When the initial uptake of bis(tert-butylimido)bis(dimethylamido)molybdenum after the inhibitor pyridine (100 Pa; a full layer wherever it stays) on clean Mo(110) vs. amorphous SiO2 with 4.1 OH/nm² (precursor at 10 Pa) is calculated with transition-state theory on optB88-vdW//r2SCAN+rVV10 (no better than guessing on published processes) (remark: r2SCAN+rVV10 missed its lab check on sticking probabilities; first steps on ideal surfaces, not a film's selectivity; one patch of a glass that a learned potential made; the slab has a lower form; this approach missed its lab check on selectivity; uptake on Mo(110) may be too low; uptake on SiO2 may be too high), the log10 of the Mo(110)/SiO2 uptake rate ratio at 150 °C is -52.6, the log10 of the Mo(110)/SiO2 uptake rate ratio at 250 °C is -44.7 and the log10 of the Mo(110)/SiO2 uptake rate ratio at 350 °C is -39.3.